Q: What does r²SCAN+rVV10 give for NiCoO$_3$ (R-3, rhombohedral)?
A: The min(E$_{non}$-FM) − E$_{FM}$ is 54.7 meV per magnetic atom.

Task: estimate the r2SCAN meta-GGA result for BaCuSi$_2$O$_6$ (P4/mmm, tetragonal).
Answer: min(E$_{non}$-FM) − E$_{FM}$ -8.1 meV per magnetic atom